compound; space group; system; theory; remark; result
pristine ruthenium (0001) substrate; -; "S atom (in F3S; bonded to 3 F, and to Ru of the surface) of reacted SF6 (split into F3S (on Ru) and 3 × F (on Ru)), coverage 0.99 per nm²"; r2SCAN on r2SCAN+rVV10 geometries; other products may be lower; "ground-state Bader charge of S 2.01 e; net Bader charge of the core-ionized sulfur atom, core-hole charge included 1.32 e; increase in the adsorbate's Bader electron population with the core hole (an overestimate of the charge transfer) 1.10"
2H-MoS2; P63/mmc; O on S's site next to a vacancy of Mo, 2H polytype, at the measured lattice, charge -2; r2SCAN; -; "S Bader charge averaged over 2 atoms located 3.3 Å from the center of the defect -0.68 e; Bader charge on a single S atom at 3.4 Å from the defect centre -0.60 e; q_Bader(Mo) for one atom 3.4 Å from the defect center (lower of 2 distinct values at this distance) 1.19 e; q_Bader(Mo) for one atom 3.4 Å from the defect center (higher of 2 distinct values at this distance) 1.34 e; S Bader charge averaged over 2 atoms located 4.0 Å from the center of the defect -0.65 e; q_Bader(Mo) for one atom 4.2 Å from the defect center (lower of 2 distinct values at this distance) 1.21 e"
bare CoSi2(111), ending in a Si-Co-Si trilayer; -; S atom (bonded to H and C, and to Co of the surface) of intact adsorbed MeSH, coverage 0.91 per nm²; r2SCAN on r2SCAN+rVV10 geometries; -; "ground-state Bader charge of S 0.03 e; net Bader charge of the core-ionized sulfur atom, core-hole charge included -0.14 e; increase in the adsorbate's Bader electron population with the core hole (an overestimate of the charge transfer) 0.66"
NiSi; Pnma; S migration by the interstitial mechanism, at rest S takes a site of Ni and pushes that atom out, at the highest saddle for diffusion along [010], S next to 4 Ni and 3 Si, host Si displaced off the lattice sites; r2SCAN; -; "QTAIM atomic charge q(S) -1.04 e; sulfur atomic volume V from Bader partitioning 14.6 Å3"
Mo(110) slab with a p(2×1) array of O adatoms in threefold-coordinated hollows (½ monolayer); -; S atom (bonded to 2 H, and to Mo of the surface) of intact adsorbed H2S, coverage 0.89 per nm²; r2SCAN on r2SCAN+rVV10 geometries; at best metastable, as a reacted form is lower; "ground-state Bader charge of S 0.03 e; net Bader charge of the core-ionized sulfur atom, core-hole charge included -0.16 e; increase in the adsorbate's Bader electron population with the core hole (an overestimate of the charge transfer) 0.58"
2H-WS2; -; hydrogen interstitial defect next to a hydrogen interstitial defect, 2H polytype, at the measured lattice, charge 0; r2SCAN; -; "S Bader charge averaged over 6 atoms located 2.4 Å from the center of the defect -0.68 e; W Bader charge averaged over 6 atoms located 3.6 Å from the center of the defect 1.36 e; S Bader charge averaged over 2 atoms located 3.9 Å from the center of the defect -0.68 e; W Bader charge averaged over 6 atoms located 4.8 Å from the center of the defect 1.36 e"
silicon (100) surface in the 2×1 reconstruction with one hydrogen atom bonded to each dimer atom; -; S atom (bonded to 2 Si of the surface) of adsorbed atomic S, coverage 0.85 per nm²; r2SCAN on r2SCAN+rVV10 geometries; a bond of the surface opens; "ground-state Bader charge of S -1.30 e; net Bader charge of the core-ionized sulfur atom, core-hole charge included -0.78 e; increase in the adsorbate's Bader electron population with the core hole (an overestimate of the charge transfer) 0.48"
bare monoclinic HfO2(-111); -; "S atom (bonded to 2 H, and to Hf of the surface; donating an H bond to O) of intact adsorbed H2S, coverage 0.76 per nm²"; r2SCAN on r2SCAN+rVV10 geometries; at best metastable, as a reacted form is lower; "ground-state Bader charge of S -0.15 e; net Bader charge of the core-ionized sulfur atom, core-hole charge included -0.13 e; increase in the adsorbate's Bader electron population with the core hole (an overestimate of the charge transfer) 0.26"
GaN; P63mc; S on N's site at the I2 stacking fault on (0001), charge +1; r2SCAN; -; "Bader charge of S at the site nearest the fault plane -1.05 e; shortest interatomic distance from S at the site adjacent to the fault plane (closest site) 2.249 angstrom; net atomic charge of S from Bader analysis, far from the fault -1.06 e; d_NN(S) far from the fault 2.251 angstrom"
4H-SiC; -; sulfur on the silicon site, 4H polytype, charge +2, on the Si site with 4 C at 1.88 to 1.89 Å, atom: S with 4 C at 1.80 Å, part of the defect; r2SCAN; -; ground-state Bader charge of S 0.50 e